DFT results

DD-r2SCAN gives the Ti–H complex (Ti$_\text{Hf}$–H$_\text{i}$) in monoclinic HfO$_{2}$ (in its lowest form at each charge) (remark: not checked against measurements) a donor level (+1/0) above E$_{v}$ of 3.66 eV, a pressure coefficient of the (+1/0) charge transition level with respect to the valence band edge of 10 meV/GPa and a ∂(E$_{CBM}$ − ε(+1/0))/∂P of -2 meV/GPa.
HSE06 gives Si on Te's site in 2H-MoTe2 (P63/mmc) (remark: a lower state may be missing) an acceptor level (0/-1) above E$_{v}$ of 1.04 eV and an acceptor level (0/-1) below E$_{c}$ of 0.17 eV.
DD-r2SCAN predicts that the Mg–H complex (Mg$_\text{Ga}$–H$_\text{i}$) in GaP (in its lowest form at each charge) (remark: the pair may not be bound; not checked against measurements) has a transition level (0/-2) above E$_{v}$ of 1.78 eV, a pressure coefficient of the (0/-2) charge transition level with respect to the valence band edge of -17 meV/GPa and a ∂(E$_{CBM}$ − ε(0/-2))/∂P of -1 meV/GPa.
HSE06 predicts that a Na-on-Zn substitution (Na$_\text{Zn}$) in ZnSe (remark: may be too deep; the host's gap may be too narrow; not checked against measurements) has an acceptor level (0/-1) above E$_{v}$ of 0.31 eV and an acceptor level (0/-1) below E$_{c}$ of 2.11 eV. As measured, ZnSe (F-43m) has a defect level above the valence band of 102 meV, or 0.102 eV (for Na, acceptor) and a defect level above the valence band of 102 meV (for Na, acceptor, 1s ground state binding energy, two-hole transition luminescence).
DD-PBE0 on r2SCAN geometries gives Al interstitial in a-MgSiO$_{3}$ (mean over cells' lowest sites) (remark: not checked against measurements; a learned potential made the glass; a charge between them is left out, as it didn't stay on the guest) a transition level (+3/+1) above E$_{v}$ of 5.23 eV.
DD-RSH-CAM predicts that interstitial Si (Si$_\text{i}$) in anatase (TiO$_{2}$) (remark: a lower state may be missing; this method missed its lab check) has a transition level (+4/+3) above E$_{v}$ of 4.54 eV and a transition level (+4/+3) below E$_{c}$ of 0.12 eV.
DD-RSH-CAM gives interstitial Pd (Pd$_\text{i}$) in cassiterite (SnO$_{2}$) (remark: a lower state may be missing; less sure for a partly filled d or f shell; the host's gap may be too wide; this method missed its lab check) a transition level (+4/+3) above E$_{v}$ of 1.36 eV, a transition level (+4/+3) below E$_{c}$ of 2.78 eV, a triple donor level (+3/+2) above E$_{v}$ of 2.11 eV, a triple donor level (+3/+2) below E$_{c}$ of 2.03 eV, a double donor level (+2/+1) above E$_{v}$ of 3.16 eV and a double donor level (+2/+1) below E$_{c}$ of 0.98 eV.
r2SCAN with HSE06 band edges predicts that an In-on-C substitution (In$_\text{C}$) in 4H-SiC (P6$_{3}$mc) (on the 2b site with 4 Si neighbours at a mean 1.88 Å) (remark: a charge may not be stable; an unsure finite-size correction; the host's gap may be too narrow; this method missed its lab check) has a transition level (+4/+3) above E$_{v}$ of 0.29 eV and a transition level (+4/+3) below E$_{c}$ of 2.85 eV.
HSE06 on r2SCAN geometries gives Cu interstitial in a-HfO$_{2}$ (mean over cells' lowest sites) (remark: not checked against measurements; a learned potential made the glass) a double donor level (+2/+1) above E$_{v}$ of 2.27 eV.
r2SCAN+rVV10 with HSE06 band edges predicts that a Fe-on-Al substitution (Fe$_\text{Al}$) in AlSb (remark: spin-orbit coupling matters here, and is left out; less sure for a partly filled d or f shell; a charge may not be stable; this method missed its lab check) has a double acceptor level (-1/-2) above E$_{v}$ of 1.68 eV and a double acceptor level (-1/-2) below E$_{c}$ of 0.08 eV.
r2SCAN+rVV10 predicts that the Sb adatom defect in free-standing monolayer MoSe$_{2}$ (2H phase) (remark: such values missed their lab check) has a donor level (+1/0) above E$_{v}$ of 0.35 eV, a donor level (+1/0) below E$_{c}$ of 1.22 eV, an ε(+1/0) vs. vacuum of -5.23 eV, an acceptor level (0/-1) above E$_{v}$ of 1.71 eV, an acceptor level (0/-1) below E$_{c}$ of -0.14 eV and an ε(0/-1) vs. vacuum of -3.87 eV.
r2SCAN with HSE06 band edges gives a Cr-on-Al substitution (Cr$_\text{Al}$) in CuAu-I GaAlAs$_{2}$ (an ordered alloy) (remark: less sure for a partly filled d or f shell; this method missed its lab check) a donor level (+1/0) above E$_{v}$ of 0.48 eV, a donor level (+1/0) below E$_{c}$ of 1.37 eV, an acceptor level (0/-1) above E$_{v}$ of 1.05 eV and an acceptor level (0/-1) below E$_{c}$ of 0.80 eV.
HSE06 + a hydrogenic model with r2SCAN's band mass gives interstitial Si in Ta3N5 (Cmcm) (remark: a lower state may be missing; this method missed its lab check) a transition level (+4/+3) above E$_{v}$ of 2.21 eV, a transition level (+4/+3) below E$_{c}$ of 0.06 eV, a triple donor level (+3/+2) above E$_{v}$ of 2.24 eV, a triple donor level (+3/+2) below E$_{c}$ of 0.03 eV, a double donor level (+2/+1) above E$_{v}$ of 2.26 eV and a double donor level (+2/+1) below E$_{c}$ of 0.01 eV.
r2SCAN+rVV10 with HSE06 band edges gives Mn on W's site in 2H-WS2 (P63/mmc) (remark: less sure for a partly filled d or f shell; this method missed its lab check) a donor level (+1/0) above E$_{v}$ of 0.26 eV, a donor level (+1/0) below E$_{c}$ of 1.32 eV, an acceptor level (0/-1) above E$_{v}$ of 0.90 eV and an acceptor level (0/-1) below E$_{c}$ of 0.68 eV.
r2SCAN with HSE06 band edges gives a Re-on-Sc substitution (Re$_\text{Sc}$) in ScAl$_{7}$N$_{8}$ (Cm) (an ordered alloy) (remark: spin-orbit coupling matters here, and is left out; less sure for a partly filled d or f shell; a charge may not be stable; the host's gap may be too narrow) an acceptor level (0/-1) above E$_{v}$ of 4.54 eV, an acceptor level (0/-1) below E$_{c}$ of 0.81 eV, a double acceptor level (-1/-2) above E$_{v}$ of 4.77 eV and a double acceptor level (-1/-2) below E$_{c}$ of 0.58 eV.
DD-RSH-CAM predicts that interstitial Ru (Ru$_\text{i}$) in gamma-InSe (R3m) (remark: a lower state may be missing; less sure for a partly filled d or f shell; this method missed its lab check) has a donor level (+1/0) above E$_{v}$ of 0.44 eV, a donor level (+1/0) below E$_{c}$ of 1.00 eV, an acceptor level (0/-1) above E$_{v}$ of 1.24 eV and an acceptor level (0/-1) below E$_{c}$ of 0.21 eV.
G0W0 from r2SCAN + r2SCAN relaxation energies gives interstitial Pt (Pt$_\text{i}$) in ZrO$_{2}$ (Pca2$_{1}$) (remark: a lower state may be missing; spin-orbit coupling matters here, and is left out; less sure for a partly filled d or f shell; an unsure finite-size correction; the host's gap may be too narrow; not converged with the cell's size; not checked against measurements) a transition level (+4/+2) above E$_{v}$ of 1.57 eV.
DD-r2SCAN gives a missing O atom (v$_\text{O}$) in Si$_{2}$N$_{2}$O (Cmc2$_{1}$) (net spin 1 μB at charge +1 and 0 μB at charge 0) (remark: one charge is never the lowest (negative U)) a donor level (+1/0) above E$_{v}$ of 1.99 eV and a donor level (+1/0) below E$_{c}$ of 6.06 eV.
DD-r2SCAN gives a Cr-on-Si substitution (Cr$_\text{Si}$) in beta-Si$_{3}$N$_{4}$ (P6$_{3}$/m) (net spin 2 μB at charge 0 and 3 μB at charge -1) an acceptor level (0/-1) above E$_{v}$ of 2.84 eV and an acceptor level (0/-1) below E$_{c}$ of 4.11 eV.
r²SCAN gives one N atom replacing one O atom in a-InGaZnO$_{4}$ at a reduced density of 4.75 g/cm³ (at an O site originally bonded to Ga at 1.86 Å, Zn at 1.96 Å, Zn at 2.00 Å, Zn at 2.07 Å) (remark: a learned potential made the glass; not checked against measurements, and a related check on crystals missed; one site in one model; the holes would rather be in the valence band) a transition level (+1/-1) above E$_{v}$ of -0.01 eV.
r²SCAN predicts that a Hg-on-Al substitution (Hg$_\text{Al}$) in alpha-Al$_{2}$O$_{3}$ (in its lowest form at each charge) (remark: not checked against measurements) has a donor level (+1/0) above E$_{v}$ of 1.04 eV, a pressure coefficient of the (+1/0) charge transition level with respect to the valence band edge of 5 meV/GPa and a ∂(E$_{CBM}$ − ε(+1/0))/∂P of 45 meV/GPa.
r2SCAN with HSE06 band edges predicts that interstitial Cr (Cr$_\text{i}$) in GaAl$_{7}$N$_{8}$ (Cm) (an ordered alloy) (remark: a lower state may be missing; less sure for a partly filled d or f shell; the host's gap may be too narrow) has a donor level (+1/0) above E$_{v}$ of 4.14 eV and a donor level (+1/0) below E$_{c}$ of 1.09 eV.
r²SCAN predicts that C on O's site in β-Ga2O3 (C2/m) (on the O site with 3 Ga neighbours at a mean 1.87 Å, net spin 1 μB at charge +1 and 0 μB at charge 0) (remark: one charge is never the lowest (negative U); this method missed its lab check) has a donor level (+1/0) above E$_{v}$ of 1.11 eV and a donor level (+1/0) below E$_{c}$ of 1.92 eV.
DD-r2SCAN predicts that a vacancy of O in alpha-quartz SiO2 (P3221) (net spin 0 μB at charge 0 and 1 μB at charge -1) (remark: the same atoms are lower as another defect) has an acceptor level (0/-1) above E$_{v}$ of 9.59 eV and an acceptor level (0/-1) below E$_{c}$ of 0.99 eV.